B2GP-PLYP-D3(BJ)//ωB97X-D3(BJ) gives the reaction WF3(g) → WF2(g) + F(g) (remark: not checked against measurements; a ground state's spin is unsure) a D_0 of 5.22 eV.

PBE0-D3(BJ)//ωB97X-D3(BJ) gives the gas-phase dissociative ionization e⁻ + GeF2 → GeF + F⁺ + 2 e⁻ (remark: not checked against measurements) a thermodynamic threshold energy at 0 K of 22.93 eV.